Compound & System & Functional & Remark & Areal density of Ti(film)–Ru(electrode) contacts [per nm²] & Minimum Ti(film)–Ru(electrode) interatomic distance d$_{min}$ [Å] & Average Ti(film)–Ru(electrode) contact distance [Å] \\
\hline
shorted MIM structure of (001)-oriented P4mm BaTiO$_3$ with (110)-oriented, oxygen-terminated RuO$_2$ plates & 11 cation planes thick, ending in TiO2, rutile RuO2 strained to fit the film, abrupt single-domain model, at the interface that the polarization points away from & r2SCAN+rVV10 & not checked against measurements & 12.7 & 3.28 & 3.39 \\